DFT results

At the DFT-r2SCAN level, Na migration by the vacancy mechanism in TiAl3 (space group I4/mmm) (on Al's site, paired with a vacancy of Al) (remark: not checked against measurements; the host rearranges differently round the pair and the lone vacancy) shows a solute-vacancy binding energy (positive if they attract) of 0.04 eV.
At the PBEsol on r2SCAN geometries level, vacancy-mediated Li diffusion in NiAl (nickel monoaluminide) (space group Pm-3m) (on Al's site, paired with a vacancy of Al) (remark: not checked against measurements) shows a solute-vacancy binding energy (positive if they attract) of 0.02 eV.